DFT results

RbTlHg$_2$Sb$_2$ (No. 164)
functional: vdW-DF2
Voigt–Reuss–Hill shear modulus: 9.14 GPa
Hill-averaged Young's modulus: 23.50 GPa
c$_{11}$: 43.01 GPa
c$_{12}$: 21.65 GPa
c$_{13}$: 10.05 GPa
c$_{33}$: 17.47 GPa

B19 MoRh
functional: r²SCAN
a-axis lattice constant: 4.408 angstrom
unit-cell parameter b: 2.738 angstrom
c: 4.816 angstrom
theoretical density: 11.36 g cm⁻³
⟨d$_{NN}$⟩: 2.700 angstrom
shortest Mo–X distance (X in the first shell): 2.700 angstrom

BaAl2SnO6 (P4/mmm)
functional: BLYP
N(E) within ~0.2 eV of E$_F$: 0.242 states/eV per atom

W$_2$SSe$_2$Te (No. 156), +1.6% equibiaxial strain in (0001), other strain components zero
functional: evGW0@r2SCAN
calculated energy gap: 0.9 eV

Fe$_3$Co$_3$Ni (No. 107), ε$_{biax}$ = -1.2% in the (110) plane
functional: r²SCAN
a-axis lattice constant: 2.494 angstrom
c: 25.20 angstrom
theoretical density: 8.546 g cm⁻³
⟨d$_{NN}$⟩: 2.458 angstrom
shortest Fe–X distance (X in the first shell): 2.473 angstrom
maximum distance from Fe to its first-shell neighbors: 2.642 angstrom

SrTa4O11 (P6322), +2% uniaxial strain along [1-100]
functional: r²SCAN
remark: doubtful
hole eff. mass (directional harmonic avg.): 1.626 m0

CrIr$_7$ (No. 225), ε$_{biax}$ = -1.5% in the (111) plane
functional: LDA
cell volume per atom: 13 Å3/atom

TaTiCo$_6$ (No. 107)
functional: SevenNet-0 (machine-learned potential)
cell volume per atom: 12 Å3/atom